At the harmonic transition-state theory on optB88-vdW//rev-vdW-DF2 level, the reaction Al(CH3)3* → Al(CH3)2* + CH3* on Al-terminated θ-CuAl2(001) precovered with 1.6 hfac per nm² (1.83 nm² cell, hfac: hexafluoroacetylacetonate) (remark: the same calculation in rev-vdW-DF2 missed its lab check on clean surfaces' barriers; the barrier may be far too high, as the path may not begin at the reactant's lowest pose; the surface itself rearranges; the layer rearranges into a higher form than its reference, and a lower one may exist; may be too fast, as any rise to the separated fragments isn't counted) shows a log10 of the reaction probability per collision from the gas (300 °C, if the layer doesn't block it) of -1.7. At the harmonic transition-state theory on rev-vdW-DF2 level, the reaction Ru(EtCp)(dmpd)* → Ru(cyclo[C(CHCH3)CHCHCHCH])(dmpd)* + H* on Ru(0001) precovered with 3.8 NH per nm² (1.59 nm² cell, dmpd: 2,4-dimethylpentadienyl) (remark: this method missed its lab check on clean surfaces' barriers; any barrier to entering the layer is left out; may be too fast, as any rise to the separated fragments isn't counted) shows a log10 of the reaction probability per collision from the gas (300 °C, if the layer doesn't block it) of -1.1. According to harmonic transition-state theory on r2SCAN+rVV10//rev-vdW-DF2, H loss from SiHCl3* to give SiCl3* and H* on the Si-terminated (111) facet of CoSi2 already carrying 9.0 Cl adatoms per nm² (surface cell area 1.12 nm²) (remark: the same calculation in rev-vdW-DF2 missed its lab check on clean surfaces' barriers; the barrier may be too high, as the path starts above the reactants' lowest state; the surface itself rearranges; the layer rearranges into a higher form than its reference, and a lower one may exist; may include a further rebuilding of the surface; may be too fast, as any rise to the separated fragments isn't counted) has a log10 of the reaction probability per collision from the gas (300 °C, if the layer doesn't block it) of -27.1. At the harmonic transition-state theory on RPBE//rev-vdW-DF2 level, HCOOH(ads) → CHOH(ads) + O(ads) on Ir(111) at a F precoverage of 11.6 nm⁻² (surface cell area 1.03 nm²) (remark: any barrier to entering the layer is left out) shows a log10 of the reaction probability per collision from the gas (300 °C, if the layer doesn't block it) of -16.0.